DFT results

* Ag<sub>4</sub>C<sub>4</sub>N<sub>4</sub>STe<sub>3</sub> (space group Pm, #6), under biaxial strain of +4.5% in the (001) plane, other dimensions fixed: DFT-r2SCAN onset of strong absorption (10 per μm) 3.028 eV, reflectance at 589 nm 15.80 %, refractive index at 589 nm 2.319, refractive index at 193 nm 1.723, extinction coefficient at 193 nm 0.962
* stillwellite-type BO<sub>5</sub>PSr: LC-ωPBE onset of strong absorption (10 per μm) 14.93 eV, reflectance at 589 nm 3.687 %, refractive index at 589 nm 1.475, extinction coefficient at 589 nm 0.000, refractive index at 193 nm 1.512, extinction coefficient at 193 nm 0.000
* O<sub>8</sub>PbSn<sub>3</sub> (space group Pm, #6), under biaxial strain of +2% in the (001) plane, other dimensions fixed: DFT-HSE06 onset of strong absorption (10 per μm) 2.920 eV, reflectance at 589 nm 16.72 %, refractive index at 589 nm 2.378, extinction coefficient at 589 nm 0.108, refractive index at 193 nm 2.064, extinction coefficient at 193 nm 0.731
* LuNO<sub>2</sub>Si (space group Imma, #74): DFT-HSE06 onset of strong absorption (10 per μm) 6.120 eV, reflectance at 589 nm 13.79 %, refractive index at 589 nm 2.181, extinction coefficient at 589 nm 0.000, refractive index at 193 nm 2.871, extinction coefficient at 193 nm 0.279
* 2H-Te<sub>2</sub>W (space group P6<sub>3</sub>/mmc, #194), P = 1 GPa: DFT-HSE06 onset of strong absorption (10 per μm) 1.767 eV, reflectance at 589 nm 41.75 %, refractive index at 589 nm 4.418, extinction coefficient at 589 nm 0.991, refractive index at 193 nm 1.618, extinction coefficient at 193 nm 2.527
* Rb2NbSeCl5 (space group I4mm): DFT-r2SCAN onset of strong absorption (10 per μm) 2.430 eV, reflectance at 589 nm 17.58 %, refractive index at 589 nm 2.444, extinction coefficient at 589 nm 0.014, refractive index at 193 nm 1.803, extinction coefficient at 193 nm 0.611
* AlCu<sub>2</sub>GaSe<sub>4</sub> (space group I-4, #82): DFT-PBEsol onset of strong absorption (10 per μm) 1.762 eV, reflectance at 589 nm 33.93 %, refractive index at 589 nm 3.329, extinction coefficient at 589 nm 1.188, refractive index at 193 nm 2.233, extinction coefficient at 193 nm 2.301
* C<sub>2</sub>CaO<sub>6</sub>Sn (space group R-3, #148): SCAN onset of strong absorption (10 per μm) 4.043 eV, reflectance at 589 nm 10.49 %, refractive index at 589 nm 1.958, extinction coefficient at 589 nm 0.000, refractive index at 193 nm 2.141, extinction coefficient at 193 nm 0.689
* Li<sub>9</sub>NS<sub>3</sub> (space group Pm-3m, #221): HSEsol onset of strong absorption (10 per μm) 5.041 eV, reflectance at 589 nm 12.39 %, refractive index at 589 nm 2.087, extinction coefficient at 589 nm 0.000, refractive index at 193 nm 2.969, extinction coefficient at 193 nm 0.720
* Cu<sub>2</sub>GeSe<sub>4</sub>Sr (space group P3<sub>2</sub>21, #154): DFT-PBEsol onset of strong absorption (10 per μm) 1.456 eV, reflectance at 589 nm 31.23 %, refractive index at 589 nm 3.059, refractive index at 193 nm 1.883, extinction coefficient at 193 nm 2.008
* ClFYb (space group P4/nmm, #129), P = 12 GPa: WC onset of strong absorption (10 per μm) 2.189 eV, reflectance at 589 nm 21.29 %, refractive index at 589 nm 2.658, extinction coefficient at 589 nm 0.356, refractive index at 193 nm 2.179, extinction coefficient at 193 nm 0.111
* BiIn<sub>2</sub>LaO<sub>6</sub> (space group Pmn2<sub>1</sub>, #31): DD-PBE0 onset of strong absorption (10 per μm) 4.649 eV, reflectance at 589 nm 15.69 %, refractive index at 589 nm 2.312, extinction coefficient at 589 nm 0.000, refractive index at 193 nm 2.625, extinction coefficient at 193 nm 1.266